Calculated properties

Hf3Au2 (space group P4_2/mnm, no. 136); PBE; average volume per atom 20.4 Å³/atom
Tl3MnBr5 (space group C2/m, no. 12); r²SCAN+U+rVV10; average volume per atom 30.0 Å³/atom
YRh2Al3 (space group P6/mmm, no. 191); r2SCAN; average volume per atom 17.1 Å³/atom
HfVF8 (space group C2/c, no. 15); r²SCAN+rVV10; average volume per atom 13.5 Å³/atom
SiH3(OH) (space group Cc, no. 9); rev-vdW-DF2; average volume per atom 11.2 Å³/atom
NiSn(OH)6 (space group R3, no. 146); r²SCAN+U+rVV10; average volume per atom 8.1 Å³/atom
WOF2 (space group Ima2, no. 46); r²SCAN+rVV10; average volume per atom 14.0 Å³/atom
Li2Mg4Ni9P3 (space group R-3m, no. 166); r2SCAN; average volume per atom 12.3 Å³/atom
Pt4AlSi (space group P4/nmm, no. 129); r2SCAN; average volume per atom 15.7 Å³/atom
Cs2BeTiS4 (space group Fddd, no. 70); PBE; average volume per atom 31.1 Å³/atom
PdGeI4 (space group I4/mcm); rev-vdW-DF2; average volume per atom 32.7 Å³/atom
SrMgSnS4 (space group I-4, no. 82); r2SCAN; average volume per atom 25.9 Å³/atom